Computed values

| crystal | symmetry | case | method | remark | photon energy at which the absorption coefficient reaches 1 μm⁻¹ [eV] |
|---|---|---|---|---|---|
| In2PTe | P-3m1 | - | r²SCAN+rVV10 with independent particles and HSE06's gap, where absorption reaches 1 per μm | - | 1.45 |
| YCuO3 | Pnma | - | r²SCAN+U with independent particles and r²SCAN+U's gap, where absorption reaches 1 per μm | - | 0.82 |
| MnPtO4 | P2/c | gap: own, wavelength: 589, thickness: 500 | r²SCAN+U with independent particles and r²SCAN+U's gap, where absorption reaches 1 per μm | 0.42 eV above the gap | 1.00 |
| Cu2CdGeTe4 | I-42m | - | r²SCAN+rVV10 with independent particles and HSE06's gap, where absorption reaches 1 per μm | by direct transitions alone, 0.08 eV above the indirect gap | 0.76 |
| DyZrNS2 | C2/m | gap: G0W0, wavelength: 589, thickness: 500 | r²SCAN with independent particles and G0W0's gap, where absorption reaches 1 per μm | 0.66 eV above the gap | 3.16 |
| VWO4 | P-1 | gap: HSE06, wavelength: 633, thickness: 200 | r²SCAN+U with independent particles and HSE06's gap, where absorption reaches 1 per μm | by direct transitions alone, 0.14 eV above the indirect gap | 1.37 |
| ThMo6Se8 | R-3 | gap: HSE06, wavelength: 1550, thickness: 500 | r²SCAN+rVV10 with independent particles and HSE06's gap, where absorption reaches 1 per μm | by direct transitions alone, 0.20 eV above the indirect gap | 1.40 |
| GaN3 | P-43m | - | r²SCAN with independent particles and HSE06's gap, where absorption reaches 1 per μm | - | 4.42 |
| BaLu2O4 | Pnma | - | an independent-particle absorption spectrum (r²SCAN, shifted to HSE06's gap) | 0.67 eV above the gap | 5.36 |
| GeS | C2/m | - | r²SCAN+D4 with independent particles and HSE06's gap, where absorption reaches 1 per μm | by direct transitions alone, 0.63 eV above the indirect gap | 2.11 |
| Ca2FeOsO6 | P21/m | - | r²SCAN+U with independent particles and r²SCAN+U's gap, where absorption reaches 1 per μm | by direct transitions alone, 0.41 eV above the indirect gap | 1.34 |
| Ag2TaNbO6 | R3 | - | r²SCAN with independent particles and HSE06's gap, where absorption reaches 1 per μm | by direct transitions alone, 0.08 eV above the indirect gap | 3.67 |